Calculated properties

At the MACE-MPA-0 (machine-learned potential) level, Pd5PtGe3 in Amm2 shows a Voigt–Reuss–Hill shear modulus of 43.12 GPa and a Hill-averaged Young's modulus of 118.7 GPa.

At the DFT (PBEsol) level, the Sn(Si)^0 defect (site 3 of 4) in monoclinic SnSi4C3Ge2 in No. 8 (30-atom cell) shows a mean outward displacement of first-shell atoms from the defect site of 0.251 Å and a displacement d_max of the most displaced host atom of 0.251 Å.

At the MACE-MPA-0+D3(BJ) (machine-learned potential) level, trigonal In6P3SbAs2(10-10) surface in No. 157 (19.2 Å film) shows a surface energy σ of 0.62 J m-2.

According to HSEsol, a thin film exposing the (100) face of PaSb2 (about 9 Å thick, with P for the outermost Sb) has a calculated band gap of 0.35 eV.

According to DFT (r2SCAN), the Se(P) defect (site 2 of 4) in monoclinic Al6P4AsSb in No. 8 (1 in 12) (remark: doubtful: it includes the strain energy of another functional's geometry) has a substitution energy of 0.86 eV.

According to DFT-LDA, the C(N) defect in orthorhombic HfAlN in No. 31 (25% C) has a DOS near E_F (about ±0.4 eV) of 0.182 states/eV per atom.

According to DFT (r2SCAN), the W(Ti) defect in orthorhombic TiTaC2 in No. 59 (1 in 8) has a DOS near E_F (about ±0.4 eV) of 0.281 states/eV per atom.

According to RPBE, NaCl-type LiI(001) surface (5.9 Å film) (remark: doubtful: it includes the strain energy of another functional's geometry) has a surface energy σ of 0.00 J m-2.

According to DFT-LDA, a neutral Sn vacancy (next to 1 Si and 3 Sn) in Sn7Si in P-43m (32-atom cell) has a calculated highest occupied to lowest unoccupied eigenvalue gap of 0.000 eV.

According to SevenNet-l3i5+D3(BJ) (machine-learned potential), a 2D sheet of monoclinic BiSbTe3 in No. 10 (1 layer) has a cleaving energy of 0.45 J m-2.

According to DFT (PBEsol), orthorhombic TiGeSi(110) surface in No. 43 (10.6 Å film) has a ⟨d_NN⟩ of 2.552 Å, a distance between the top and bottom atomic planes of the slab of 8.612 Å and a closest atom–atom distance of 2.524 Å.

At the SevenNet-0 (machine-learned potential) level, a 2D sheet of ordered In0.5Ga0.5S shows an E_mix (reference: GaS and InS sheets of the same type) of 10.70 meV atom⁻¹.

At the PBE+D4 level, the (001) surface of Li4NH in I41/a (12.3 Å film) shows an E_vac − E_VBM of 2.38 eV.

At the DFT-LDA level, trigonal TaMoCN in No. 156 shows a DOS near E_F (about ±0.2 eV) of 0.280 states/eV per atom and a mean Fermi velocity ⟨v_F⟩ of 3.595 10⁵ m/s.

According to DFT (PBE), tetragonal CrNbO4 in No. 109 has a largest single-site spin moment (m_max) of 2.941 μ_B.

According to DFT (PBE), orthorhombic ZrO2(100) surface in No. 29 (5.3 Å film) (remark: doubtful: it includes the strain energy of another functional's geometry) has a surface energy σ of 1.11 J m-2. Measurements on ZrO2 (amorphous) find a mean surface energy of 0.7 J/m² (surface enthalpy, derived from calorimetric data).